DFT results

- orthorhombic intermetallic Ca₃Au₃In(001) surface [Pnma, no. 62], terminated by a half-occupied layer of Ca, with Au beneath: r²SCAN mean of the two principal surface stresses (tension positive) 0.4 N/m